Cs<sub>2</sub>CaZn<sub>2</sub>S<sub>4</sub> [#12]
functional: PET-OMAD-S (machine-learned potential)
formation energy: -1.3 eV/atom

Cu5Al3 [P3m1]
functional: AM05+SOC
remark: doubtful
density of states within about 0.2 eV of the Fermi level: 0.336 states/eV per atom